Calculated properties

With PBEsol, we obtain for ScCoB4 (space group Pbam) a (1/ρ)(dρ/dT) at 300 K of 0.52 % per K, a volume resistivity at 77 K of 1.4 uOhm cm, a 8 nm wire resistivity at 300 K along the best of three axes of 51 uOhm cm, a current-weighted carrier mean free path ℓ (300 K) of 6.2 nm, a Drude momentum relaxation time at 300 K of 17 fs and an electronic part of the thermal conductivity at 300 K derived from the electrical resistivity via the W–F law of 21 W/m·K. Calculations on CaPd2As2 (space group I4/mmm) with r2SCAN yield a (1/ρ)(dρ/dT) at 300 K of 0.35 % per K, a volume resistivity at 77 K of 5.5 uOhm cm, a 8 nm wire resistivity at 300 K along the best of three axes of 27 uOhm cm, a current-weighted carrier mean free path ℓ (300 K) of 5.7 nm, a Drude momentum relaxation time at 300 K of 7.5 fs and an electronic part of the thermal conductivity at 300 K derived from the electrical resistivity via the W–F law of 27 W/m·K. With r2SCAN, we obtain for Ca2RhAgN (space group P4/mmm) a (1/ρ)(dρ/dT) at 300 K of 0.39 % per K, a volume resistivity at 77 K of 1.3 uOhm cm, a 8 nm wire resistivity at 300 K along the best of three axes of 6.5 uOhm cm, a current-weighted carrier mean free path ℓ (300 K) of 18 nm, a Drude momentum relaxation time at 300 K of 27 fs and an electronic part of the thermal conductivity at 300 K derived from the electrical resistivity via the W–F law of 88 W/m·K. Calculations on Os (osmium) (space group P6_3/mmc) with PBEsol + SOC yield a (1/ρ)(dρ/dT) at 300 K of 0.37 % per K, a volume resistivity at 77 K of 1.0 uOhm cm, a 8 nm wire resistivity at 300 K along the best of three axes of 8.8 uOhm cm, a current-weighted carrier mean free path ℓ (300 K) of 7.9 nm, a Drude momentum relaxation time at 300 K of 9.7 fs and an electronic part of the thermal conductivity at 300 K derived from the electrical resistivity via the W–F law of 95 W/m·K. With r2SCAN, we obtain for CaPd2Si2 (space group I4/mmm) a (1/ρ)(dρ/dT) at 300 K of 0.37 % per K, a volume resistivity at 77 K of 2.8 uOhm cm, a 8 nm wire resistivity at 300 K along the best of three axes of 26 uOhm cm, a current-weighted carrier mean free path ℓ (300 K) of 6.8 nm, a Drude momentum relaxation time at 300 K of 9.5 fs and an electronic part of the thermal conductivity at 300 K derived from the electrical resistivity via the W–F law of 40 W/m·K. With r2SCAN, we obtain for Ca3Ni6PdB2 (space group R-3m) a (1/ρ)(dρ/dT) at 300 K of 0.41 % per K, a volume resistivity at 77 K of 2.3 uOhm cm, a 8 nm wire resistivity at 300 K along the best of three axes of 33 uOhm cm, a current-weighted carrier mean free path ℓ (300 K) of 18 nm, a Drude momentum relaxation time at 300 K of 39 fs and an electronic part of the thermal conductivity at 300 K derived from the electrical resistivity via the W–F law of 39 W/m·K. Calculations on Cu2AlS3 (space group Imm2) with r2SCAN yield a (1/ρ)(dρ/dT) at 300 K of 0.38 % per K, a volume resistivity at 77 K of 5.8 uOhm cm, a 8 nm wire resistivity at 300 K along the best of three axes of 38 uOhm cm, a current-weighted carrier mean free path ℓ (300 K) of 6.7 nm, a Drude momentum relaxation time at 300 K of 20 fs and an electronic part of the thermal conductivity at 300 K derived from the electrical resistivity via the W–F law of 19 W/m·K. Calculations on Y3Mg3PdCuZn (space group P-6) with r2SCAN yield a (1/ρ)(dρ/dT) at 300 K of 0.35 % per K, a volume resistivity at 77 K of 7.3 uOhm cm, a 8 nm wire resistivity at 300 K along the best of three axes of 31 uOhm cm, a current-weighted carrier mean free path ℓ (300 K) of 4.6 nm, a Drude momentum relaxation time at 300 K of 9.0 fs and an electronic part of the thermal conductivity at 300 K derived from the electrical resistivity via the W–F law of 19 W/m·K. Calculations on NdTl3 (space group Pm-3m) with r2SCAN yield a (1/ρ)(dρ/dT) at 300 K of 0.34 % per K, a volume resistivity at 77 K of 4.3 uOhm cm, a 8 nm wire resistivity at 300 K along the best of three axes of 36 uOhm cm, a current-weighted carrier mean free path ℓ (300 K) of 7.6 nm, a Drude momentum relaxation time at 300 K of 7.2 fs and an electronic part of the thermal conductivity at 300 K derived from the electrical resistivity via the W–F law of 39 W/m·K. With r2SCAN, we obtain for Ti2Ir3In2 (space group R-3m) a (1/ρ)(dρ/dT) at 300 K of 0.36 % per K, a volume resistivity at 77 K of 3.1 uOhm cm, a 8 nm wire resistivity at 300 K along the best of three axes of 36 uOhm cm, a current-weighted carrier mean free path ℓ (300 K) of 12 nm, a Drude momentum relaxation time at 300 K of 19 fs and an electronic part of the thermal conductivity at 300 K derived from the electrical resistivity via the W–F law of 38 W/m·K. Calculations on Sc5Sb4Te (space group I4/m) with PBEsol + SOC yield a (1/ρ)(dρ/dT) at 300 K of 0.37 % per K, a volume resistivity at 77 K of 2.7 uOhm cm, a 8 nm wire resistivity at 300 K along the best of three axes of 36 uOhm cm, a current-weighted carrier mean free path ℓ (300 K) of 14 nm, a Drude momentum relaxation time at 300 K of 22 fs and an electronic part of the thermal conductivity at 300 K derived from the electrical resistivity via the W–F law of 38 W/m·K. With r2SCAN, we obtain for Ti2V3C4 (space group C2/m) a (1/ρ)(dρ/dT) at 300 K of 0.47 % per K, a volume resistivity at 77 K of 2.4 uOhm cm, a 8 nm wire resistivity at 300 K along the best of three axes of 57 uOhm cm, a current-weighted carrier mean free path ℓ (300 K) of 5.2 nm, a Drude momentum relaxation time at 300 K of 14 fs and an electronic part of the thermal conductivity at 300 K derived from the electrical resistivity via the W–F law of 19 W/m·K.